Formula, Case, Theory, Remark, Result
N on O's site in amorphous In-Ga-Zn oxide (In:Ga:Zn = 2:1:3), "at an O site originally bonded to Zn at 1.98 Å, Zn at 2.02 Å, In at 2.07 Å, In at 2.23 Å", HSE06, "a learned potential made the glass; not checked against measurements, and a related check on crystals missed; a single hole may be bound too weakly; one site in one model", transition level below conduction band (+1/0) 0.93 eV; transition level below conduction band (0/-1) 0.97 eV; transition level above valence band (+1/0) 1.34 eV; transition level above valence band (0/-1) 1.30 eV
amorphous Al₂O₃ with 7.2 OH per 100 Å² of surface, "reaction [C6H6N]* + Mo(CO)6 → [C6H6N]Mo(CO)5* + CO at a full inhibitor layer of aniline (bound by aniline + OH* → C6H6N* + H2O; 4.5 per nm²), lateral cell area: 1.11 nm²", rev-vdW-DF2//r²SCAN+rVV10, "not checked against measurements; from a constrained structure, not a true saddle; one patch of a glass that a learned potential made; the slab has a lower form", transition-state energy (relative to the separated reactants) 5.83 eV; activation barrier (from the adsorbed state) 6.12 eV
a-Si₃N₄ slab terminated by NH₂ (4.3 nm⁻²) and NH (4.3 nm⁻²), "reaction [C4H10O3Si]H* + RuO4 → [C4H10O3Si]ORuO2(OH)* at a full inhibitor layer of butyltrihydroxysilane (bound by Si(nBu)(OH)3 + NH2* → SiC4H11O3* + NH3; 3.4 per nm²), lateral cell area: 1.16 nm²", HSE06-D3(BJ)//r²SCAN+rVV10, not checked against measurements; its edge-sharing tetrahedra may be unusually reactive; one patch of a glass that a learned potential made; the slab has a lower form, reaction energy (from the separated reactants to the adsorbed products) -2.00 eV
C-type Y₂O₃, "oxygen-site vacancy, charge -1, spin 1/2, about C1 symmetry, nucleus: O with 4 Y at 2.24 to 2.30 Å, 4.32 Å from the atom with the most spin", HSE06, -, isotropic ¹⁷O hyperfine coupling a -9.61 MHz; axial ¹⁷O hyperfine coupling b (A∥ = a + 2b) -1.79 MHz; quadrupole coupling eQVzz/h of ¹⁷O -0.83 MHz; field-gradient asymmetry η 0.70; net spin on the atom (in its Voronoi cell) 0.036 electrons; net s spin on the atom (in its PAW sphere) 0.001 electrons
second transition state in the aqueous cleavage of the Si-N bond of Si(NH2)3-N(SiH3)2 (a cluster model of silicon nitride) by F⁻ with NH4⁺, "3 further explicit waters, etchant at 1 mol/L, its parts already together, associative path; at this point: H transfer", ωB97M-V/SMD//B3LYP-D4, -, Si-N Wiberg bond order (bond to the leaving group) 0.65; intrinsic atomic orbital charge on the central Si 1.72 e; intrinsic atomic orbital charge on the leaving N -1.33 e
CuAu-type In₀.₅Ga₀.₅As, "hydrogen interstitial defect, ordered model with indium and gallium on alternate (001) planes (actual alloy mostly disordered), defect charge +1", r2SCAN, -, Bader charge of As (one atom 3.5 Å from the defect's centre) -0.69 e; Bader charge of As (mean over 2 atoms 4.1 Å from the defect's centre) -0.69 e; Bader charge of In (mean over 2 atoms 4.2 Å from the defect's centre) 0.71 e; Bader charge of As (mean over 2 atoms 4.3 Å from the defect's centre) -0.69 e; Bader charge of Ga (one atom 4.4 Å from the defect's centre) 0.69 e
bare Cu(111), "ordered monolayer of the thiol C4H10S (R-SH → RS* + ½ H2, R = butyl), 4.55 molecules per nm², 1 per cell", rev-vdW-DF2, this kind of calculation missed its lab check; without the metal adatoms that real thiolates bind; such tilts were far too large, tilt of the tails from the surface normal 40 degrees
"SiO₂ (amorphous, surface OH: 4.1 nm⁻²)", "band of the symmetric C-H stretch of CH3 bonded to N (2 modes per cell) at the reacting site after the step O-H* + SiMe3(NMe2) → O-SiMe2(NMe2)* + CH4, lateral cell size 1.5 nm²", PBEsol, "one small patch, and a learned potential made the glass; the product may have lower forms", mean length of the stretching bonds 1.106 Å